Calculated properties

Formula & Case & Functional & Remark & ω_harm [cm^-1] & ω_harm (D in place of H) [cm^-1] \\
\hline
Ir(111), with a quarter layer of O in fcc hollows (2×2) & band of the C-C stretch of CH bonded to two C and Ir (mixed with the bend of CH bonded to two C and Ir; the higher in wavenumber of 2 such; one mode per cell) at the reacting site after the step RuCp2 → Ru(C5H5)* + C5H5*, 1.0 nm² cell & r2SCAN+rVV10 & such values missed their lab check in r2SCAN+rVV10; the product may have lower forms & 1412 & 1334 \\